Simulation summary

Formula & System & Functional & Remark & Result \\
\hline
inward diffusion of N at the Si/Ti-terminated TiSi(210) surface & axes b < c < a, the most weakly bound atom of an adsorbed layer of 10.3 N atoms/nm² (10 per cell), with the others left on the surface, from its most stable site up to 2.15 Å deep to that 2.15 to 4.3 Å deep & BEEF-vdW + harmonic transition-state theory on rescaled rev-vdW-DF2 geometries and vibrations & not checked against measurements; the layer reconstructs the surface, and other reconstructions may be lower & base-10 logarithm of the rate constant in s⁻¹ at 200 °C -7.7; base-10 logarithm of the rate constant in s⁻¹ at 300 °C -4.1; base-10 logarithm of the rate constant in s⁻¹ at 400 °C -1.5 \\
a-La$_2$Si$_2$O$_7$ & reaction Si-O + CH3OH → Si-OCH3 + H-O of one molecule with one Si-O bond, scission of a representative 1.66 Å bond, with 4 O around the attacked silicon and 2 Si subtending 118° at the leaving oxygen & transition-state theory on r²SCAN+rVV10 & not checked against measurements; a learned potential made the glass; other bonds change too; the search is unsure in glasses with a metal; includes the molecule's move from another atom, where it may react more easily; no tunnelling or back reaction & log₁₀ of the elementary-step rate constant in s⁻¹ once the molecule has reached the bond, at 400 °C 4.3; log₁₀ of the elementary-step rate constant in s⁻¹ once the molecule has reached the bond, at 900 °C 8.0 \\
a-As$_2$Se$_3$ & reaction As-Se + NH3 → As-NH2 + H-Se of one molecule with one As-Se bond, single reaction site picked for a low TS: breaking bond 2.46 Å, first shell of attacked As 3 Se, first shell of leaving Se 2 As, angle at leaving atom 91° & transition-state theory on r²SCAN+rVV10 & not checked against measurements; a learned potential made the glass; may be several orders of magnitude too high; no tunnelling or back reaction & log₁₀ of the elementary-step rate constant in s⁻¹ once the molecule has reached the bond, at 25 °C -2.8; log₁₀ k$_{eff}$ (effective rate per bond in s⁻¹, equilibrium with 1 bar gas, 25 °C) -5.5 \\
N in-diffusion at the Si/Ti-terminated C54-TiSi$_2$(131) surface & axes a < b < c, the most weakly bound atom of an adsorbed layer of 9.5 N atoms/nm² (7 per cell), with the others left on the surface, from its most stable site up to 2.15 Å deep to that 2.15 to 4.3 Å deep & RPBE + harmonic transition-state theory on rescaled rev-vdW-DF2 geometries and vibrations & not checked against measurements; the layer reconstructs the surface, and other reconstructions may be lower & base-10 logarithm of the rate constant in s⁻¹ at 200 °C -8.1; base-10 logarithm of the rate constant in s⁻¹ at 300 °C -4.4; base-10 logarithm of the rate constant in s⁻¹ at 400 °C -1.8 \\
outward diffusion of N at the Si-terminated tetragonal WSi2(112) surface & the most weakly bound atom of an adsorbed layer of 4.8 N atoms/nm² (4 per cell), with the others left on the surface, from its most stable site 2.15 to 4.3 Å deep to that up to 2.15 Å deep & rev-vdW-DF2 + harmonic transition-state theory & not checked against measurements & base-10 logarithm of the rate constant in s⁻¹ at 200 °C 6.4; base-10 logarithm of the rate constant in s⁻¹ at 300 °C 7.6; base-10 logarithm of the rate constant in s⁻¹ at 400 °C 8.4 \\
migration of the S atom deeper into Pd at its (111) surface & 1.7 × 10¹⁴ S atoms/cm², migration from the most favorable site no deeper than 2.15 Å to the most favorable one 2.15–4.3 Å deep & rev-vdW-DF2 + harmonic transition-state theory & not checked against measurements; a host atom moved far off its site; the saddle leads to a state with a displaced host atom & base-10 logarithm of the rate constant in s⁻¹ at 200 °C -4.6; base-10 logarithm of the rate constant in s⁻¹ at 300 °C -1.5; base-10 logarithm of the rate constant in s⁻¹ at 400 °C 0.6 \\
migration of the F atom deeper into Ru at its (0001) surface & the most weakly bound atom of an adsorbed layer of 5.2 F atoms/nm² (3 per cell), with the others left on the surface, from its most stable site on the surface to that 2.15 to 4.3 Å deep & rev-vdW-DF2 + harmonic transition-state theory & not checked against measurements; the saddle leads to a state with a displaced host atom; the saddle leads to a state with another adatom moved & base-10 logarithm of the rate constant in s⁻¹ at 200 °C -71.8; base-10 logarithm of the rate constant in s⁻¹ at 300 °C -57.3; base-10 logarithm of the rate constant in s⁻¹ at 400 °C -47.1 \\
outward carbon transport at the (0001)-oriented titanium surface & 1.9 C atoms/nm², from the most stable subsurface site within 2.15 Å of the surface to the most stable surface site & BEEF-vdW + harmonic transition-state theory on rescaled rev-vdW-DF2 geometries and vibrations & the same calculation in rev-vdW-DF2 missed its lab check; magnetic, but relaxed without spin & base-10 logarithm of the rate constant in s⁻¹ at 200 °C 4.1; base-10 logarithm of the rate constant in s⁻¹ at 300 °C 5.7; base-10 logarithm of the rate constant in s⁻¹ at 400 °C 6.9 \\
a-GeS$_2$ & reaction S-S + H2 → S-H + H-S of one molecule with one S-S bond, at one 2.06 Å bond picked for a low transition state, for a low product and as typical, with the attacked S bonded to 1 S and 1 Ge, and the leaving S to 1 S and 1 Ge at an angle of 101° to the bond & transition-state theory on r²SCAN+rVV10 & not checked against measurements; a learned potential made the glass; other bonds change too; may be several orders of magnitude too high; no tunnelling or back reaction & log₁₀ of the elementary-step rate constant in s⁻¹ once the molecule has reached the bond, at 25 °C -24.8; log₁₀ k$_{eff}$ (effective rate per bond in s⁻¹, equilibrium with 1 bar gas, 25 °C) -28.0 \\
migration of the N atom deeper into Mo at its (100) surface & N overlayer of areal density 10.1 nm⁻² (8 atoms per cell), most weakly held atom penetrating from its optimal site no more than 2.15 Å beneath the surface to its optimal site 2.15 to 4.3 Å beneath it, remainder left adsorbed & r²SCAN+rVV10 + harmonic transition-state theory on rescaled rev-vdW-DF2 geometries and vibrations & not checked against measurements & base-10 logarithm of the rate constant in s⁻¹ at 200 °C -8.9; base-10 logarithm of the rate constant in s⁻¹ at 300 °C -5.1; base-10 logarithm of the rate constant in s⁻¹ at 400 °C -2.5 \\
a-ZrSiO$_4$ & reaction Si-O + H2 → Si-H + H-O of one molecule with one Si-O bond, scission of a representative 1.64 Å bond, with 4 O around the attacked silicon and 2 Si subtending 120° at the leaving oxygen & transition-state theory on r²SCAN+rVV10 & not checked against measurements; a learned potential made the glass; other bonds change too; the search is unsure in glasses with a metal; the highest of 2 saddles; no tunnelling or back reaction & log₁₀ of the elementary-step rate constant in s⁻¹ once the molecule has reached the bond, at 400 °C -6.5; log₁₀ k$_{eff}$ (effective rate per bond in s⁻¹, equilibrium with 1 bar gas, 400 °C) -12.2; log₁₀ of the elementary-step rate constant in s⁻¹ once the molecule has reached the bond, at 900 °C 0.9; log₁₀ k$_{eff}$ (effective rate per bond in s⁻¹, equilibrium with 1 bar gas, 900 °C) -4.2 \\
out-diffusion of C at the ferromagnetically ordered Co(0001) surface & C areal density 2.1 nm⁻², from the energetically preferred site 2.15–4.3 Å below the surface to that in the top 2.15 Å & rev-vdW-DF2 + harmonic transition-state theory & this method missed its lab check; a lower route may have been missed & base-10 logarithm of the rate constant in s⁻¹ at 200 °C -6.3; base-10 logarithm of the rate constant in s⁻¹ at 300 °C -2.9; base-10 logarithm of the rate constant in s⁻¹ at 400 °C -0.5 \\
inward transport of atomic fluorine at the Al$_3$Ti (110) facet terminated by aluminum & F overlayer of areal density 5.7 nm⁻² (4 atoms per cell), most weakly held atom penetrating from its optimal site on the surface to its optimal site no more than 2.15 Å beneath it, remainder left adsorbed & RPBE + harmonic transition-state theory on rescaled rev-vdW-DF2 geometries and vibrations & not checked against measurements; a lower route may have been missed & base-10 logarithm of the rate constant in s⁻¹ at 200 °C -18.2; base-10 logarithm of the rate constant in s⁻¹ at 300 °C -12.8; base-10 logarithm of the rate constant in s⁻¹ at 400 °C -9.0 \\
a-GeSe$_2$ & reaction Se-Se + H2S → Se-SH + H-Se of one molecule with one Se-Se bond, at one 2.36 Å bond picked as typical, with the attacked Se bonded to 1 Ge and 1 Se, and the leaving Se to 1 Se and 1 Ge at an angle of 101° to the bond & transition-state theory on r²SCAN+rVV10 & not checked against measurements; a learned potential made the glass; other bonds change too; may be several orders of magnitude too high; the highest of 2 saddles; a higher saddle may lie on the way; no tunnelling or back reaction & log₁₀ of the elementary-step rate constant in s⁻¹ once the molecule has reached the bond, at 25 °C -17.4; log₁₀ k$_{eff}$ (effective rate per bond in s⁻¹, equilibrium with 1 bar gas, 25 °C) -20.0 \\
migration of the S atom deeper into Cu at its (100) surface & 1.7 S atoms/nm², from the most stable surface site to the most stable site 2.15–4.3 Å below the surface & RPBE + harmonic transition-state theory on rescaled rev-vdW-DF2 geometries and vibrations & not checked against measurements; the saddle leads to a state with a displaced host atom & base-10 logarithm of the rate constant in s⁻¹ at 200 °C -30.3; base-10 logarithm of the rate constant in s⁻¹ at 300 °C -22.8; base-10 logarithm of the rate constant in s⁻¹ at 400 °C -17.6 \\
amorphous SiOCN with 11% H (modelled as Si40O40N18C10H14) & reaction Si-C + HCl → Si-Cl + H-C of one molecule with one Si-C bond, at one 2.02 Å bond picked as typical, with the attacked Si bonded to 2 O and 2 C, and the leaving C to 4 Si at angles of 100°, 110° and 122° to the bond & transition-state theory on r²SCAN+rVV10 & not checked against measurements; the glass is a bond-switching model; other bonds change too; may be several orders of magnitude too high; the highest of 2 saddles; no tunnelling or back reaction & log₁₀ of the elementary-step rate constant in s⁻¹ once the molecule has reached the bond, at 25 °C -25.3; log₁₀ k$_{eff}$ (effective rate per bond in s⁻¹, equilibrium with 1 bar gas, 25 °C) -26.1 \\
a-Y$_2$Si$_2$O$_7$ & reaction Y-O + NH3 → Y-NH2 + H-O of one molecule with one Y-O bond, one typical site: 2.37 Å bond, attacked Y with 7 O neighbors, leaving O with 1 Si and 2 Y neighbors, angles to the bond 87° and 129° & transition-state theory on r²SCAN+rVV10 & not checked against measurements; a learned potential made the glass; other bonds change too; the search is unsure in glasses with a metal; rough, as the saddle's unstable mode wasn't resolved; the attacked bond doesn't fully break; no tunnelling or back reaction & log₁₀ of the elementary-step rate constant in s⁻¹ once the molecule has reached the bond, at 400 °C 7.9; log₁₀ k$_{eff}$ (effective rate per bond in s⁻¹, equilibrium with 1 bar gas, 400 °C) -14.5; log₁₀ of the elementary-step rate constant in s⁻¹ once the molecule has reached the bond, at 900 °C 10.2; log₁₀ k$_{eff}$ (effective rate per bond in s⁻¹, equilibrium with 1 bar gas, 900 °C) -6.2 \\
H diffusion into the stepped Rh(211) surface & H coverage 1.4 atoms/nm², from the most stable subsurface site up to 2.15 Å deep to the most stable site at 2.15–4.3 Å depth, tunneling neglected & RPBE + harmonic transition-state theory on rescaled rev-vdW-DF2 geometries and vibrations & the same calculation in rev-vdW-DF2 missed its lab check & base-10 logarithm of the rate constant in s⁻¹ at 200 °C 6.8; base-10 logarithm of the rate constant in s⁻¹ at 300 °C 7.9; base-10 logarithm of the rate constant in s⁻¹ at 400 °C 8.6 \\
inward transport of atomic nitrogen at the NiAl (100) facet terminated by aluminum & N overlayer of areal density 4.5 nm⁻² (3 atoms per cell), most weakly held atom penetrating from its optimal site on the surface to its optimal site no more than 2.15 Å beneath it, remainder left adsorbed & BEEF-vdW + harmonic transition-state theory on rescaled rev-vdW-DF2 geometries and vibrations & not checked against measurements & base-10 logarithm of the rate constant in s⁻¹ at 200 °C -7.4; base-10 logarithm of the rate constant in s⁻¹ at 300 °C -3.9; base-10 logarithm of the rate constant in s⁻¹ at 400 °C -1.4 \\